TlHBr2 (I4/mcm), +4.5% shear strain between [110] and [001] by PBEsol => hole eff. mass (directional harmonic avg.) 0.526 m0, strain energy E<sub>s</sub> 1.143 meV atom⁻¹, shear stress τ 0.305 GPa
GeHfO<sub>3</sub> (Pm-3m), at 3 GPa by PBEsol (remark: doubtful) => hole eff. mass (directional harmonic avg.) 1.631 m0
Au2CdSiS4 (I-42m) by r2SCAN (remark: doubtful) => hole eff. mass (directional harmonic avg.) 0.278 m0
AuRhO<sub>2</sub> (R-3m), +5.4% shear strain between [1-100] and [0001] by BLYP (remark: doubtful) => hole eff. mass (directional harmonic avg.) 2.099 m0
C<sub>20</sub>H<sub>20</sub>S<sub>2</sub> (P-1), at 0.5 GPa by rVV10 (remark: doubtful: it relaxed to a cell whose proportions differ from the given one's by over 8%) => hole eff. mass (directional harmonic avg.) 3.026 m0
C<sub>8</sub>H<sub>10</sub>INO (P-1) by r2SCAN+D3(BJ) (remark: doubtful) => hole eff. mass (directional harmonic avg.) 4.531 m0
Ga<sub>3</sub>Al<sub>5</sub>P<sub>7</sub>As (R3m), +1.5% biaxial strain in the (0001) plane by r2SCAN => hole eff. mass (directional harmonic avg.) 0.326 m0, strain energy E<sub>s</sub> 5.534 meV atom⁻¹, average of the two in-plane principal stresses (tension taken as positive) 2.858 GPa
Pb3Hg4Se2Te5 (R3m) by PBEsol+D3(BJ) => hole eff. mass (directional harmonic avg.) 0.181 m0
MgSiO3 post-perovskite (Cmcm) by r2SCAN (remark: doubtful) => hole eff. mass (directional harmonic avg.) 1.126 m0
post-aragonite SrCO<sub>3</sub> by r2SCAN (remark: doubtful) => hole eff. mass (directional harmonic avg.) 1.705 m0
SbS<sub>2</sub> (C2/m), +3% biaxial strain in the (001) plane by LDA => hole eff. mass (directional harmonic avg.) 0.331 m0
C<sub>7</sub>H<sub>8</sub>N<sub>4</sub>O (P2<sub>1</sub>) by r2SCAN+rVV10 => hole eff. mass (directional harmonic avg.) 2.677 m0
Sr<sub>2</sub>BiTaO<sub>6</sub> (Fm-3m), on the lattice of Ba2BiTaO6 by PBEsol => hole eff. mass (directional harmonic avg.) 0.351 m0
Sn<sub>2</sub>Mg<sub>2</sub>SSe<sub>3</sub> (P3m1) by PBEsol (remark: doubtful) => hole eff. mass (directional harmonic avg.) 0.558 m0
BaLaBS<sub>4</sub> (C2/m) by r2SCAN (remark: doubtful) => hole eff. mass (directional harmonic avg.) 1.040 m0
BaSrTi2O6 (P4/mmm) by PBEsol (remark: doubtful) => hole eff. mass (directional harmonic avg.) 1.131 m0
Au<sub>2</sub>CdSiS<sub>3</sub>Se (Cm) by mBJ => hole eff. mass (directional harmonic avg.) 0.536 m0, median energy of optical excitations 5.733 eV
lithium niobate-type MgTiO<sub>3</sub>, +0.75% uniaxial strain along [1-100] by r2SCAN+rVV10 => hole eff. mass (directional harmonic avg.) 1.980 m0
GeSiCSn (I212121), +2% uniaxial strain along [010], other dimensions held by PBEsol (remark: doubtful) => hole eff. mass (directional harmonic avg.) 0.476 m0
AuInS<sub>2</sub> (P4<sub>2</sub>/m) by PBEsol (remark: doubtful: it relaxed to a cell whose proportions differ from the given one's by over 8%) => hole eff. mass (directional harmonic avg.) 0.942 m0
SiI<sub>3</sub>At (Pmn2<sub>1</sub>), at 6 GPa by rev-vdW-DF2 => hole eff. mass (directional harmonic avg.) 0.607 m0
ordered Zn0.5Cd0.5S0.25Se0.25Te0.5 (Amm2), -2.4% biaxial strain parallel to (001) by PBEsol+D3(BJ) (remark: doubtful: the differences between the cells may be largely numerical noise or rounding) => hole eff. mass (directional harmonic avg.) 0.170 m0
SrLu2HfO6 (R-3), +1% biaxial strain in the (0001) plane by HSE06 (remark: doubtful) => hole eff. mass (directional harmonic avg.) 3.260 m0
CsK<sub>2</sub>TlCl<sub>4</sub> (P2/m), +0.5% biaxial strain in the (010) plane by PBEsol => hole eff. mass (directional harmonic avg.) 1.759 m0, median energy of optical excitations 8.614 eV, strain energy E<sub>s</sub> 0.099 meV atom⁻¹, average of the two in-plane principal stresses (tension taken as positive) 0.151 GPa